When Sr₂Mn₂O₄Se [Pnma] (at a temperature of 600 K) is calculated with r2SCAN meta-GGA, the cubic forces at classical thermal displacements percent of harmonic is 24, the four phonon percent of heat carrying phonons scattering is 12 and the tunnelling percent of conductivity is 22.

When yttrium pentaphosphide [P2₁/m] (at a temperature of 300 K) is calculated with r2SCAN meta-GGA, the cubic forces at classical thermal displacements percent of harmonic is 16, the four phonon percent of heat carrying phonons scattering is 3 and the tunnelling percent of conductivity is 1.

We ran r2SCAN+U on CoSbAsO₆ [P3̄1c] (at a temperature of 300 K) and found that its cubic forces at classical thermal displacements percent of harmonic is 11, its four phonon percent of heat carrying phonons scattering is 5 and its tunnelling percent of conductivity is 2.

When HfTaMoO₆ [P3̄1c] (at a temperature of 300 K) is calculated with r2SCAN+U, the cubic forces at classical thermal displacements percent of harmonic is 14, the four phonon percent of heat carrying phonons scattering is 6 and the tunnelling percent of conductivity is 4.